Computed values

F6 Ge1 Pb1 [R$\bar{3}$m] | DFT (PBE) | density: 6.01 g/cm³ | energy above competing phases: -74 meV/atom | cohesive energy: 4.13 eV/atom
Fe4 Ge2 Y1 [Pnnm] | DFT (PBE) | formation energy: -0.33 eV per atom